At the ωB97M-V//ωB97X-D3(BJ) level, the gas-phase dissociative electron attachment e⁻ + Si(NMe2)2 → Si(NMe2)⁻ + NMe2 (remark: not checked against measurements; a ground state's spin is unsure) shows a thermochemical threshold E$_{th}$(0 K) of 3.54 eV.
According to ωB97M-V//ωB97X-D3(BJ), the gas-phase dissociative electron attachment e⁻ + SeMe(iPr) → SeMe + iPr⁻ (remark: not checked against measurements) has a thermochemical threshold E$_{th}$(0 K) of 2.76 eV.